DFT results

| crystal | symmetry | functional | net magnetization [μ_B/atom] | experimental value |
|---|---|---|---|---|
| Fe3P | Pnma | DFT (PBE) | 1.40 | Fe3P (I-4): saturation moment per atom 1.35 μB |
| Na2Li5O2Cl3 | I4/mmm, no. 139 | r2SCAN meta-GGA | 0.00 | - |
| Al3CrO6 (aluminum chromium oxide) | Cmc21, no. 36 | r²SCAN+U | 0.00 | - |
| Li2Ni3O3F2 | I4/mmm, no. 139 | r²SCAN+U | 0.00 | - |
| Mg4Ir4GaP | C2 | r2SCAN meta-GGA | 0.00 | - |
| CrSbO3 | R3m, no. 160 | r²SCAN+U | 0.00 | - |
| V(HF2)F2 | C2/m, no. 12 | r2SCAN meta-GGA | 0.00 | - |
| WF4 (tungsten fluoride) | I4/mmm, no. 139 | r²SCAN+U | 0.00 | - |
| Sr2InTcO6 (strontium indium technetium oxide) | P4/m, no. 83 | r2SCAN meta-GGA | 0.00 | - |
| NaSrCu2P2 | P63/mmc | r2SCAN meta-GGA | 0.00 | - |
| ScNiSi | F-43m | DFT (PBE) | 0.00 | - |
| Sr2CoGa2O7 (strontium cobalt gallium oxide) | P-421m, no. 113 | r2SCAN meta-GGA | 0.00 | - |
| Ta3Re2GeSi2 | Cmcm, no. 63 | r2SCAN meta-GGA | 0.00 | - |
| Rb2NiPdCl6 (rubidium nickel palladium chloride) | Fm-3m, no. 225 | r²SCAN+rVV10 | 0.00 | - |
| MgTiN2 | R-3m | DFT (PBE) | 0.00 | - |
| Cd3AsI3 | P3m1, no. 156 | r²SCAN+rVV10 | 0.00 | - |